DFT results

crystal	space group	case	theory	E$_{vac}$ − E$_{CBM}$ [eV]
(110) Al$_2$GeSe surface	I$\bar{4}$2d	film thickness 10.1 Å	DFT (PBEsol)	4.57